Simulation summary

When NaPb4Ta3O12 (space group Im-3m, #229) is calculated with DFT (LDA) (remark: doubtful: it includes the strain energy of another functional's geometry), the formation energy is -2.36 eV per atom.
When NbV2Se4Te2 (space group P3m1) is calculated with r2SCAN+D3(BJ), the total magnetic moment per atom is 0.13 Bohr magnetons per atom.
When Sc4In2GaN7 (space group I4mm, #107) is calculated with DFT-PBEsol, the formation energy is -1.13 eV per atom.
We ran DFT-HSE06 on CsAlAsH (space group P3m1, #156) (+0.8% biaxial strain in the (0001) plane) and found that its calculated minimum direct band gap is 2.625 eV, its E(ε) − E(0) is 0.892 meV/atom and its average in-plane stress (σ_xx + σ_yy)/2 (tensile > 0) is 0.714 GPa.
When ordered In0.4Al0.6As0.2Sb0.8 (space group Cm, #8) (on the lattice of Ga2Al3AsSb4) is calculated with PBEsol+D3(BJ), the calculated energy band gap is 0.83 eV.
We ran DFT-HSE06 on Zn5HgTe6 (space group P1, #1) and found that its calculated minimum direct band gap is 0.967 eV and its median photon energy hν for optical transitions is 3.909 eV.
We ran PET-OMat-S (machine-learned potential) on TaNi7 (space group I4/mmm, #139) (remark: without LO-TO splitting) and found that its highest phonon wavenumber at q = 0 (without LO–TO splitting) is 262 1/cm.
We ran DFT-HSE06 on Ag2Si3 (space group P-3m1, #164) and found that its calculated energy band gap is 0.00 eV.
We ran PET-OMat-S (machine-learned potential) on Nb2MoAl12 (space group Cm, #8) and found that its formation energy is -0.20 eV per atom.
When Ta5WCo4 (space group P4/mmm, #123) is calculated with HISS (remark: doubtful: a missing or small moment may come from starting with too little spin, or none), the D(E) averaged from about 0.2 eV below to about 0.2 eV above E_F is 0.603 states/eV per atom.
We ran DFT-r2SCAN on YLiO2 (space group P63/mmc, #194) and found that its m_e* is 0.53 m0.
When Sn4Ge4SeSTe6 (space group Pm) (-2% biaxial strain in the (001) plane) is calculated with DFT-PBEsol, the E(ε) − E(0) is 5.933 meV/atom and the average in-plane stress (σ_xx + σ_yy)/2 (tensile > 0) is -1.718 GPa.